Within HSEsol, a sheet of Bi2SSeI2 (space group Pm) (1 layer) (remark: doubtful) is found to have an ionization potential (IP) of 6.63 eV.

A sheet of SnS2 (space group R-3m) (2 layers) was studied in PBEsol+D3(BJ), where its ionization potential (IP) equals 6.76 eV. Experiment gives SnS2 (P-3m1) an ionisation energy of 6.44 eV (single crystal, 300 K, slight surface contamination, possible band bending, XPS).

Within DFT (PBEsol), the (001) surface of RhAsTe (space group P213) (12.3 Å film) is found to have an ionization potential (IP) of 4.80 eV.

a (100)-oriented OSb2Sr4 surface (space group I4mm) (9.9 Å thick film) was studied in DFT (PBEsol), where its ionization potential (IP) equals 2.77 eV.